Computed values

formula, space group, method, result
hexagonal Al11Ga, "P6/mmm, #191", r2SCAN, reflectance (450 nm) 94 %; reflectance (550 nm) 94 %; reflectance (633 nm) 94 %; reflectance (650 nm) 94 %
orthorhombic CoLa3Si2, "Pnma, #62", r2SCAN, largest spin moment within a sphere 1.10 μB; best other order less best altermagnet -1.9 meV per magnetic atom
monoclinic CoCsRhS3, "P21/m, #11", r2SCAN shifted to the HSE06 gap, computed onset above band gap 0.08 eV; onset of direct absorption at 10 per μm 2.15 eV; direct absorption at 589 nm 0.00 per μm; efficiency of an ideal solar cell 0.5 μm thick by direct absorption 19.0 %
monoclinic Au6Mn3Pd2, "C2/m, #12", r2SCAN, plasma frequency 5.06 eV; rms Fermi velocity 7.74 ×10⁵ m/s; resistivity times mean free path 16.0 ×10⁻¹⁶ Ω m²; lowest plasma frequency 4.76 eV; highest plasma frequency 5.47 eV; resistivity times mean free path along best axis 15.0 ×10⁻¹⁶ Ω m²
monoclinic Ge2Pd8Ti, "C2/m, #12", r2SCAN, states at the Fermi level per eV per atom of its element (Ti 3d) 0.82; states at the Fermi level per eV per atom of its element (Pd 4d) 0.18; states at the Fermi level per eV per atom of its element (Ge 4s) 0.065; states at the Fermi level per eV per atom of its element (Ge 4p) 0.36
monoclinic Li2NaNp3Se6, "C2/m, #12", r2SCAN, magnetisation 0.15 T
tetragonal AgPd3Zr8, "P4/mmm, #123", r2SCAN, permittivity at 633 nm (ε1) -5.8; permittivity at 633 nm (ε2) 29
hexagonal CeNiSn, "P63/mmc, #194", r2SCAN, "sizes of spin moments (with spin-orbit coupling, Ce) 0.87 μB"